formula	case	theory	shortest bond from adsorbate Hf to surface Pd [Å]	shortest bond from adsorbate N to surface Pd [Å]	largest Δd(Hf-N) on adsorption [Å]	largest Δd(C-N) on adsorption [Å]	largest change in carbon-carbon bond length on adsorption [Å]
Hf(NEtMe)4 adsorbed on bare Pd(111)	coverage 0.61 per nm², intact	r²SCAN+rVV10	2.79	2.19	0.133	0.031	-0.013